CuBS$_2$ [#122], uniaxial [110] strain of +0.5% by PBEsol → energy difference ΔE with respect to the unstrained lattice 0.204 meV/atom, uniaxial stress (tension positive) 0.948 GPa
cesium actinium fluoride CsAcF$_4$ [#123] by r2SCAN → lattice parameter a 4.254 Å, c 6.998 Å, calculated density 5.716 g/cm3, mean distance to the closest neighbouring atom 2.610 Å, shortest bond length from F to its first coordination sphere 2.530 Å, maximum first-shell bond length around fluorine 3.010 Å